| Formula | Method | μ [D] |
|---|---|---|
| gaseous MoCl2F4 | ωB97X-D3(BJ) | 1.34 |
| gaseous RuH2(SiH3)2(PF3)3 | ωB97X-D3(BJ) | 1.11 |
| gaseous Al(CH3O)3 | ωB97X-D3(BJ) | 0.01 |
| gaseous SiHFI2 | ωB97X-D3(BJ) | 0.94 |